DFT results

Calculations on the (100) surface of La5Se4S [I4/mmm] (8.5 Å film) with r²SCAN yield a work function of 2.28 eV.
With r²SCAN+SOC, we obtain for Ca substituting for Sr in SrMgPt2Zn [I-4m2] (1 in 5) a N(E) within ~0.4 eV of EF of 0.339 states/eV per atom.
Calculations on the (110) surface of Ti3IrRh2 [P4/mmm] (8.2 Å film) with MACE-MPA-0 (machine-learned potential) yield a surface energy γ of 2.07 J m-2.
With r²SCAN+rVV10, we obtain for Zr2Co2Al(1 0 0) [P4/mbm, No. 127] (10.3 Å film) a N(E) within ~0.2 eV of EF of 0.782 states/eV per atom.
Calculations on MgLaZnIn [F-43m] with HSE06 yield a calculated E_gap (HOMO-LUMO) of 0.000 eV.
Calculations on the (11-20) surface of ScAu2AgGa2 [P-3m1] (8.9 Å film) with SOGGA yield a N(E) within ~0.2 eV of EF of 0.530 states/eV per atom.
Calculations on Ti2VSe6 [C2/m, No. 12] with HSE06+D3(BJ) yield a formation energy per atom of -1.13 eV atom⁻¹.
Calculations on CoCu2Al2 [I4/mmm, No. 139] with OFR2 yield a N(E) within ~0.4 eV of EF of 0.730 states/eV per atom, a spin polarisation of the electronic states near the Fermi level of -49.77 % and a maximum site-projected spin moment of 1.588 Bohr magnetons.